First-principles data

SevenNet-0 (machine-learned potential) predicts that HfPdGa2 [P4/mmm] has a formation energy of -0.57 eV/atom.

HISS+SOC predicts that La4CuIn3 [Pmm2, No. 25] (-0.5% uniaxial strain along [010]) has a density of states within about 0.2 eV of the Fermi level of 0.674 states/eV per atom.